monoclinic HfO2, substitutional Ba on the Hf site (BaHf), dopant-favourable growth limit, (Δμ_Ba, Δμ_Hf) = (-5.74, -9.21) eV with respect to the elements; r2SCAN with HSE06 band edges (remark: not converged with the cell's size; an unsure finite-size correction; not checked against measurements); defect formation energy at the valence band maximum (q = +4): 4.80 eV